First-principles data

At the HSE06 level, CePuBr4 (P2/m) shows a calculated band gap of 0.0 eV.
According to HSE06, C5H5CdCl3N4 (P21/c) has a calculated band gap of 4.3 eV.
At the HSE06 level, GaGeSbSe (P3m1) shows a calculated band gap of 0.7 eV.
According to r²SCAN, Tc2MgSr3O9 (P-3m1) has a calculated band gap of 0.1 eV.
At the HSE06 level, LiNa5O2Se (P4/mmm) shows a calculated band gap of 2.3 eV.
At the HSE06 level, ReNaK2Cs2O6 (C2/m) shows a calculated band gap of 3.4 eV.
At the r²SCAN level, MoTa3Zr2 (R-3m) shows a calculated band gap of 0.0 eV.
According to r2SCAN+rVV10, Pa2K2Te5 (Cmce) has a calculated band gap of 0.1 eV.
According to HSE06, HgCuNa2F6 (P21/c) has a calculated band gap of 4.2 eV.
According to HSE06, C21H17N (P-1) has a calculated band gap of 2.8 eV.
At the HSE06 level, Sr4Zn3F14 (P-62m) shows a calculated band gap of 7.4 eV.
At the HSE06 level, La4NBr5 (C2/m) shows a calculated band gap of 0.0 eV.
According to HSE06, CsGeH (P21/m) has a calculated band gap of 1.0 eV.
According to HSE06, C16H13BrO (P-1) has a calculated band gap of 3.2 eV.
According to HSE06, perovskite TiNdO3 (remark: 4f levels left out) has a calculated band gap of 1.9 eV.
At the HSE06 level, OsFeCsO6 (P312) shows a calculated band gap of 1.7 eV.